First-principles data

Q: What does DFT-PBEsol give for Ti₅Ni₆Al (Immm) (keeping the Ti₅Ru₆Al lattice)?
A: The θD^el is 343.8 K.

Q: What does DFT-PBEsol give for Rb₂PdF₃Cl (Amm2)?
A: The θD^el is 190.4 K.

Q: What does DFT-PBEsol give for Pd2AlPb (P21/c)?
A: The θD^el is 247.1 K.

Task: estimate the DFT-HSE06 result for TiNb2Ga3 (Cmmm).
Answer: θD^el 386.5 K

Task: estimate the DFT-PBEsol result for MoPtGa (Cmmm).
Answer: θD^el 271.0 K

Task: estimate the DFT-PBEsol result for NbCoNi (Cmcm).
Answer: θD^el 439.0 K

Q: What does DFT-r2SCAN give for BiSbTe (Pnma) (keeping the BiAsTe lattice)?
A: The θD^el is 167.7 K.

Task: estimate the DFT-PBEsol result for Ti₅NbCo₆ (Immm).
Answer: θD^el 395.0 K

Q: What does DFT-PBEsol give for Zn₃MnO₄ (Pmmm)?
A: The θD^el is 467.7 K.

Q: What does DFT-PBEsol give for SrY₂S₄ (P2/m)?
A: The θD^el is 335.2 K.

Task: estimate the PET-OMat-S (machine-learned potential) result for K2SnI6 (P21/c).
Answer: θD^el 65.01 K

Task: estimate the DFT-PBEsol result for Cs₂CuAuI₆ (I4/mmm).
Answer: θD^el 105.6 K